Within transition-state theory on HSE06-D3(BJ)//r2SCAN+rVV10, hexafluoroacetylacetone (enol) adsorbed on amorphous SiO2 with 4.1 OH per 100 Å² of surface (cell footprint 1.45 nm², gas pressure set to 10 Pa) (remark: not checked against measurements; one patch of a glass that a learned potential made; the slab has a lower form) is found to have a log10 of the equilibrium fractional coverage by the intact molecule, ignoring reactions (250 °C) of -7.1.